Calculated properties

Q: What does DFT-PBEsol give for diffusion of the Cu vacancy along the Σ5 (310)[001] symmetric tilt grain boundary in θ-CuAl2 (remark: not checked against measurements)?
A: The E_segr vs the same defect in bulk CuAl2 (<0 = bound) is -0.26 eV.

Task: estimate the hybrid DFT (HSE06) result for Zn on Ge's site in rutile GeO2 [P42/mnm] (net spin 2 μB at charge 0 and 1 μB at charge -1, in a metastable form at charge 0).
Answer: ΔQ (0/-1) 2.09 amu^½ Å and ΔR_max between charge states 0 and -1 0.15 Å

Q: What does DFT (r2SCAN) give for Sc on Hf's site next to a vacancy of O in HfZrO4 [Pc] (on the O site with 2 Hf + 1 Zr neighbours at a mean 2.11 Å, net spin 1 μB at charge 0 and 0 μB at charge -1, in a metastable form at charge -1)?
A: The ΔQ (0/-1) is 2.17 amu^½ Å and the ΔR_max between charge states 0 and -1 is 0.11 Å.

Q: What does RPBE on r²SCAN+rVV10 geometries give for a shorted FeCAP made of (001)-oriented Pca21 Hf0.5Zr0.5O2 and (111)-oriented, tantalum-terminated TaN electrodes (film of 8 cation layers, ordered alloy, rock-salt TaN strained to the film lattice, abrupt monodomain model, polarization zero in cubic fluorite, O deficit of 1/2 per outermost cation at the top interface, polarization pointing toward the top interface) (remark: not checked against measurements; an electrode reconstructed)?
A: The electric field across the film thickness (negative when opposing the polarisation) is -1.9 MV/cm.

Q: What does r²SCAN + one-dimensional multiphonon theory with HSE06 coupling give for a Sn_P center in zinc-blende GaP (spin-polarized, total moment 1 μB at charge state 0 and 0 μB at charge state -1) (remark: from an extrapolated curve; other routes probably dominate; such values missed their lab check badly, and real capture can be far faster)?
A: The hole capture cross-section σp at 300 K via direct multiphonon emission, defect charge q = -1 before capture is 1.4e-14 cm².

Q: What does r²SCAN+rVV10 give for a short-circuited Cr(110)/HfO2(001)/Cr(110) capacitor with a polar Pca2_1 film (film 8 cation planes thick, Cr (bcc) strained to fit the film, abrupt monodomain interfaces, cubic-fluorite reference for polarization, planes numbered starting from the interface P leaves) (remark: not checked against measurements; the electrode is strained by up to 5.4%)?
A: The mean QTAIM charge of the cations in cation plane 7 is 2.65 e and the mean QTAIM charge of the cations in cation plane 8 is 2.23 e.

Task: estimate the DFT (r2SCAN) result for a Cr_Mg center in cubic MgO [Fm-3m, #225] (spin-polarized, total moment 2 μB at charge state +2 and 3 μB at charge state +1).
Answer: ΔQ (+2/+1) 1.04 amu^½ Å and ΔR_max between charge states +2 and +1 0.10 Å

Task: estimate the optB86b-vdW on r²SCAN geometries result for Li_i migration in hexagonal VN [P-6m2, #187] (remark: not checked against measurements; a structure wasn't relaxed in its final electronic state).
Answer: energy barrier for migration parallel to [001] 3.60 eV, upper bound on the migration barrier for three-dimensional diffusion 4.51 eV and highest saddle-point energy along the Li diffusion path relative to bulk Li 6.87 eV

Task: estimate the RPBE result for cubic ZnS [F-43m, #216] (tensile loading in the [110] direction, uniaxial stress state).
Answer: true tensile stress at 30% strain 9.46 GPa

Q: What does harmonic transition-state theory on optB88-vdW//rev-vdW-DF2 give for the reaction HCOOH* → HCO* + OH* on Ru(0001) precovered with 3.1 Me-amd per nm² (1.59 nm² cell, Me-amd: N,N'-dimethylacetamidinate) (remark: the same calculation in rev-vdW-DF2 missed its lab check on clean surfaces' barriers; an adsorbed state may be short-lived)?
A: The log10 of the reverse rate constant in s⁻¹ at 300 °C, per site at unit coverages is 3.6.

Q: What does hybrid DFT (HSE06) give for a Ga dangling bond with N_3 back-bonding and an added O, near the Al2O3-on-Al0.25Ga0.75N(0001) interface (Ga-face Al0.25Ga0.75N(0001)/Al2O3, interface no. 1, 0.8 Å on the Al0.25Ga0.75N side) (remark: one site in one model; shallow levels aren't counted; a lower structure may be missing; the passivant also bonds to other atoms)?
A: The equilibrium trap charge state with the Fermi level at Ev of Al0.25Ga0.75N is 1 e and the q (EF at Al0.25Ga0.75N CBM) is -1 e.

Task: estimate the HSE06 ΔSCF on r²SCAN+rVV10 geometries result for a surface In atom (bonded to 5 O, and to O of the adsorbate; 1.7 Å below the adsorbate-free surface's top heavy atom; one of 2 alike) beside reacted acetic acid (split into C2H3O2 (on In) and H (on O)) on hydroxylated bixbyite In2O3(111), with 3.4 bridging OH per nm² (coverage 0.56 per nm²) (remark: other products may be lower).
Answer: binding energy offset of the indium 3d5/2 photoemission peak from the substrate's own peak 0.35 eV